Computed values

* Mg-doped AlAs (F-43m, 3.4×10²⁰ cm⁻³, 1.56% of Al sites substituted), non-SOC calculation, ordered array of neutral impurities, host at its undoped r2SCAN lattice constants: LAK on r2SCAN geometries (remark: not checked against measurements) doping-induced shift of the lowest VBM-derived level -0.263 eV, weight of the lowest split VBM level in the spectral function 10 %, doping-induced shift of the second-lowest sublevel of the split valence band edge 0.060 eV, SW of the 2nd-lowest VBM sublevel 89 %